Simulation summary

When HF-induced Si–Si bond breaking in water at a SiF<sub>2</sub>-Si edge position of the H-passivated Si10 cage mimicking Si(100) (associative attack at 1 molar etchant, with 3 more water molecules included explicitly) is calculated with LC-ωPBE-D3(BJ)/SMD//B3LYP-D4 (remark: this method missed its lab check), the free energy of the pre-reaction complex with respect to the isolated reactants at 25 °C is 34.2 kJ mol⁻¹, the ΔG of the adduct intermediate with respect to the separate reactants at 25 °C is 20.9 kJ mol⁻¹, the TS2 free energy relative to the sum of the isolated reactants (Si-Si breaking, transfer of 2 H, T = 25 °C) is 85.6 kJ mol⁻¹ and the ΔG of the product complex vs. separated reactants (25 °C) is -60.1 kJ mol⁻¹.
We ran PBE0-D3(BJ)/SMD//B3LYP-D4 on the aqueous cleavage of the B-O bond of B(OH)2-OSi(OH)3 (a cluster model of borosilicate glass) by two HF (associative mechanism, 3 additional explicit waters, preformed etchant complex at 1 mol/L) (remark: this method missed its lab check) and found that its free energy of the pre-reaction complex with respect to the isolated reactants at 25 °C is 16.0 kJ mol⁻¹, its Gibbs free energy of the first transition state (B-F bond formation and H transfer) relative to the separated reactants at 25 °C is 47.3 kJ mol⁻¹, its ΔG(INT1, adduct) at 25 °C relative to separated reactants is 12.0 kJ mol⁻¹, its relative free energy of the second transition structure (H transfer) at 25 °C, with the sum of the isolated reactants set to zero is 25.7 kJ mol⁻¹, its relative Gibbs energy of the adduct INT2 (25 °C, separated reactants as zero) is 9.6 kJ mol⁻¹ and its free-energy change from the separated reactants to the third transition state at 25 °C (breaking of the B-O bond and transfer of 3 H) is 44.0 kJ mol⁻¹.